Calculated properties

r²SCAN+D3(BJ) run on Ca5VO6 (C2/m), -1% uniaxial strain along [010] (remark: not the ground state) finished: total magnetic moment per atom = 0.25 μ_B/atom